(101) face of α-cristobalite (SiO<sub>2</sub>) bearing 4.9 single silanols (≡Si–OH) per square nanometre, reaction O-Si(OEt)3* + H2O2 → O-Si(OEt)2(OOH)* + EtOH (co-reactant's ligand exchange; following O-H* + Si(OEt)4 → O-Si(OEt)3* + EtOH; the grafted Si is bonded to one O of the surface), in-plane supercell area of 1.63 nm² by transition-state theory on rev-vdW-DF2//r²SCAN+rVV10 (remark: r2SCAN+rVV10 missed its lab check on barriers; a lower path may exist) → log10 of the rate of crossing the barrier in s⁻¹ (from the gas at 1 Torr, per free site, 100 °C) -5.8, log10 of the rate of crossing the barrier in s⁻¹ (from the gas at 1 Torr, per free site, 200 °C) -4.3, log10 of the rate of crossing the barrier in s⁻¹ (from the gas at 1 Torr, per free site, 300 °C) -3.4, log10 of the rate of crossing the barrier in s⁻¹ (from the gas at 1 Torr, per free site, 400 °C) -2.7, log10 of the rate constant of crossing the barrier in s⁻¹ (from the adsorbed state, 100 °C) -2.2, log10 of the rate constant of crossing the barrier in s⁻¹ (from the adsorbed state, 200 °C) 0.8